According to r2SCAN+rVV10, a freestanding Hf₀.₅Zr₀.₅O₂ membrane with (100) faces and 6 cation layers, derived from the centrosymmetric Pbcn polymorph (alternating Hf/Zr planes, 2 F substituting for each of 1 O per 30 Å² per side, indexed to a 4.9 × 5.7 × 5.2 Å cell) (remark: not checked against measurements) has a surface energy (mean of both faces, relative to the crystal and free HF and H2O at 0 K) of 0.61 J m⁻², an energy measured from bulk monoclinic (P21/c) and reservoirs of free HF and H₂O at 0 K of 321.6 meV per cation, an E(parent bulk) − E(monoclinic P21/c bulk) of 131.9 meV per cation and an abs. face-to-face vacuum-level offset of 0.00 eV.